DFT results

Compound & Case & Method & Remark & ΔE$_{pot}$ at 64.7 fs [eV] & ΔE$_{pot}$ at 102.2 fs [eV] & ΔE$_{pot}$ at 118.7 fs [eV] & ΔE$_{pot}$ at 135.2 fs [eV] & ΔE$_{pot}$ at 167.8 fs [eV] & ΔE$_{pot}$ at 209.2 fs [eV] \\
\hline
structurally rearranged model of a-Si$_3$N$_4$ with F and NH species & one impact of a neutral 25 eV Ar atom, incident along the normal, aimed at a point 0.1 Å from the highest Si atom, on a line that passes 0.69 Å from F 0.6 Å above the top and 0.10 Å from Si 0.8 Å below the top, slab at 0 K, depths below the host's highest atom, negative above it & r²SCAN molecular dynamics & one trajectory, not a mean; a learned potential made the glass & 16.36 & 15.99 & 14.05 & 13.64 & 13.00 & 11.37 \\